DFT results

Calculations on the gas-phase dissociative electron attachment e⁻ + ZnEt(tBu) → Zn(tBu)⁻ + C2H5 with B2GP-PLYP-D3(BJ)//ωB97X-D3(BJ) (remark: not checked against measurements) yield a thermochemical threshold energy at 0 K of 1.78 eV.